{"compound": "WC-type RuB", "system": "Mo_Ru defect, 1 out of 18", "method": "hybrid DFT (HSE06)", "density of states within about 0.4 eV of the Fermi energy [states/eV per atom]": 0.203}
{"compound": "orthorhombic HgBeS₂", "space_group": "Pmn2₁", "system": "(100) surface, film 7.4 angstroms in thickness", "method": "hybrid DFT (HSE06)", "electron affinity χ [eV]": 3.7}
{"compound": "rhombohedral HgCaBr₂", "space_group": "R3̄m", "system": "(112̄0) surface, film 8.3 angstroms in thickness", "method": "HISS", "computed Eg^dir [eV]": 3.361}
{"compound": "Ti3MoC4", "space_group": "R-3m", "system": "(11-20) surface, 6.1 Å film", "method": "HSEsol", "WF [eV]": 3.8}